Simulation summary

Q: What does PBEsol+D3(BJ) give for an ultrathin sheet of ordered In0.75Ga0.25Te0.25Se0.75 in #8 (number of layers: 1) (remark: doubtful)?
A: The electron affinity (EA) is 4.38 eV.